DFT results

CuZrSi (Pnma, orthorhombic) by DFT-r2SCAN => mean on site force constant (Zr) 177 N/m, mean on site force constant (Cu) 119 N/m, mean on site force constant (Si) 168 N/m
Mg₂CuF₆ (P4₂/mnm, tetragonal) by DFT-r2SCAN => energy above hull 25 meV/atom, cohesive energy 4.54 eV/atom, density 3.81 g/cm³
layered perovskite Nb₂Sr₂O₇ (Cmc2₁, orthorhombic), Sr 3d5/2 by DFT-HSE06 => binding energy from the valence band top 129.39 eV
CuRb₂Cl₄ (Cmce, orthorhombic) by DFT-HSE06 => electronic permittivity 2.94, refractive index 1.72, birefringence 0.030, reflectance below the gap 0.069, electronic polarisability 18.1 Å³ per formula unit